DFT results

r2SCAN+U run on Li2CoSiO4 in Pna21, (100) surface, ending in LiCoO2 over SiO, from the bulk band edges finished: E_vac − E_VBM = 5.65 eV
HSE06 run on orthorhombic LiIO3(100) slab in No. 33, top layer Li, then O, from the bulk band edges finished: E_vac − E_VBM = 7.51 eV
r2SCAN run on monoclinic Ba3P3N7(010) slab in No. 13, top layer 2 Ba, then N, from the bulk band edges finished: E_vac − E_VBM = 2.01 eV
HSE06 run on triclinic C8H7NdO9(010) slab in No. 2, top layer Nd, then HO3, from the bulk band edges (remark: 4f levels left out) finished: E_vac − E_VBM = 6.85 eV
HSE06 run on triclinic Na3CoO3(100) slab in No. 2, top layer Na, then Co, from the bulk band edges finished: E_vac − E_VBM = 4.85 eV
HSE06 run on CaPdF6 in R-3, (01-12) surface, ending in F over 2 F, from the bulk band edges finished: E_vac − E_VBM = 10.54 eV
HSE06 run on orthorhombic SrCo(AsO4)(OH) in No. 19, (110)-oriented surface, top layer O, then O, Sr and AsO2, from the bulk band edges finished: E_vac − E_VBM = 6.93 eV
r2SCAN run on monoclinic Ba2TiO4(010) slab, top layer a half layer of Ba2O2, then Ba, 2 O, Ti, O, O, Ti, 2 O, Ba and Ba2O2, from the bulk band edges finished: E_vac − E_VBM = 4.51 eV
HSE06 run on cubic LaGaO3(221) slab in No. 221, top layer a half layer of GaO2, then LaO, from the bulk band edges finished: E_vac − E_VBM = 6.32 eV
HSE06 run on hexagonal BaYZn3GaO7(10-10) slab in No. 186, top layer a half layer of O, then BaYZn, from the bulk band edges finished: E_vac − E_VBM = 6.31 eV
HSE06 run on Ca6MoO8 in I4/mmm, (001) surface, ending in Ca2MoO4 over O, from the bulk band edges finished: E_vac − E_VBM = 3.11 eV
r2SCAN run on MgP4 in P21/c, (001) surface, ending in half a plane of P over Mg, from the bulk band edges finished: E_vac − E_VBM = 4.75 eV
HSE06 run on orthorhombic La2NiO3F2(110) slab in No. 66, top layer a half layer of Ni, then F, from the bulk band edges finished: E_vac − E_VBM = 5.13 eV
r2SCAN run on LiSbF4 in P213, (210) surface, ending in F (out of SbF2) over Sb, F, SbF (out of SbF2) and Li, from the bulk band edges finished: E_vac − E_VBM = 7.64 eV
HSE06 run on rhombohedral Sc3MoO6(11-20) slab in No. 148, top layer O, then Sc, from the bulk band edges finished: E_vac − E_VBM = 4.57 eV
HSE06 run on orthorhombic Sr5Ge2P6(110) slab in No. 55, top layer Sr, then P, Sr and GeP, from the bulk band edges finished: E_vac − E_VBM = 2.18 eV
r2SCAN run on SrO2 in I4/mmm, (110) surface, ending in SrO2 over SrO2, from the bulk band edges finished: E_vac − E_VBM = 3.69 eV
r2SCAN run on SrMgF4 in Cmcm, (010) surface, ending in 2 F over Sr, from the bulk band edges finished: E_vac − E_VBM = 9.25 eV
r2SCAN+rVV10 run on orthorhombic DySI(013) slab in No. 59, top layer I, then Dy, I, S, S and Dy, from the bulk band edges (remark: 4f levels left out) finished: E_vac − E_VBM = 6.64 eV
r2SCAN run on K4P2O7 in P63/mmc, (10-10) surface, ending in half a plane of K over 4 O, from the bulk band edges finished: E_vac − E_VBM = 4.31 eV
HSE06 run on rhombohedral AgSn2TeS3(01-15) slab in No. 166, top layer a half layer of Sn, then 2 S, from the bulk band edges finished: E_vac − E_VBM = 5.67 eV
r2SCAN+rVV10 run on monoclinic As2Se3(201) slab in No. 12, top layer Se, then Se and As, from the bulk band edges finished: E_vac − E_VBM = 5.34 eV
r2SCAN run on YPO4 in P21/c, (010) surface, ending in half a plane of O over O, from the bulk band edges finished: E_vac − E_VBM = 7.76 eV
r2SCAN+U run on monoclinic RbCrV2O7(11-2) slab in No. 13, top layer a half layer of O, then a half layer of O and O, from the bulk band edges finished: E_vac − E_VBM = 6.59 eV